Task: estimate the ωB97M-V//ωB97X-D3(BJ) result for the gas-phase dipolar dissociation e⁻ + ZrCl$_{4}$(OH$_{2}$) → ZrCl$_{4}$⁻ + H$_{2}$O⁺ + e⁻ (remark: not checked against measurements).
Answer: thermochemical threshold at 0 K 11.43 eV

Q: What does HSE06 give for oxygen interstitial close to the amorphous SiO$_{2}$/amorphous InGaZnO$_{4}$ interface (3.2 Å into the amorphous InGaZnO4 from interface 2, bonded to 2 In + 1 O at charge +1, bonded to 3 In + 1 Zn at charge -2) (remark: one site in one model; includes a wider rearrangement of the stack; this method missed its lab check)?
A: The (+1/0) charge transition level above the a-InGaZnO$_{4}$ VBM is 1.53 eV, the CTL (+1/0) depth below the a-InGaZnO$_{4}$ CBM is 1.10 eV, the (+1/0) charge transition level above the a-SiO$_{2}$ VBM is 2.70 eV and the CTL (+1/0) depth below the a-SiO$_{2}$ CBM is 4.78 eV.

Q: What does RPBE on r2SCAN geometries give for an Bi atom inserted into amorphous W$_{2}$N (relaxed from the largest voids, site-averaged) (remark: the same calculation in r2SCAN missed its lab check; a learned potential made the glass; some hops end in hardly any well; some hops don't start from their lowest state; single hops understate the barrier to diffusion)?
A: The E$_{m}$ of the easiest single hop is 2.99 eV and the saddle-point energy of the lowest-barrier hop relative to bulk Bi is 5.10 eV.

Task: estimate the PBE0-D3(BJ)/SMD//B3LYP-D4 result for the oxidation by aqueous H$_{2}$O$_{2}$ of the Si–Si bond in silicon modeled as a SiHF$_{2}$–SiH$_{3}$ cluster (multistep oxidation in 1 M etchant with 3 extra explicit solvent waters) (remark: this method missed its lab check; the change with temperature is unreliable).
Answer: log10(k$_{Eyring}$/s⁻¹) per bond at 80 °C with 1 mol/L etchant 4.2

Task: estimate the r2SCAN + spin-orbit coupling result for Ta$_{5}$B$_{6}$ [No. 65] (r2SCAN-relaxed structure, a < c < b).
Answer: (ρ₀λ)_a, constant mean free path 12.5 ×10⁻¹⁶ Ω m², b-axis ρ₀λ figure of merit in the constant-mean-free-path approximation 13.5 ×10⁻¹⁶ Ω m², c-axis ρ₀λ figure of merit in the constant-mean-free-path approximation 14.5 ×10⁻¹⁶ Ω m² and ρλ (constant λ, from direction-averaged σ) 13.5 ×10⁻¹⁶ Ω m²

Q: What does r2SCAN give for C on O's site next to N on O's site in monoclinic HfO2 [P21/c] (charge +2, at a 3-fold site of O, C1 symmetry, local vibrational mode: the only one, mainly a stretch of N-C) (remark: its lab check passed, but had no case like this)?
A: The ν$_{harm}$(¹⁵N) − ν$_{harm}$(¹⁴N) for isotopic substitution of the defect N is -26.1 cm^-1 and the harmonic isotope shift ν(¹³C) − ν(¹²C) for substitution of the defect C atom is -36.4 cm^-1.

Task: estimate the r2SCAN+rVV10 with HSE06 band edges result for a vanadium-on-tungsten substitution in 2H-WSe$_{2}$ (remark: this method missed its lab check).
Answer: highest stable charge state 0.00 e and lower end of the stable charge-state range -1 e

Task: estimate the r2SCAN + defect scattering theory result for a chlorine-on-silicon substitution in Rh$_{2}$Si [No. 62] (remark: not checked against measurements).
Answer: Tr(Δρ$_{0}$)/(3c) (c → 0) 45.8 μΩ cm per at.%, a-axis residual resistivity per atomic percent in the dilute limit 51.4 μΩ cm per at.%, dρ_0,b/dc (c → 0) 46.9 μΩ cm per at.% and out-of-plane (c-axis) residual resistivity per at.%, dilute limit 39.2 μΩ cm per at.%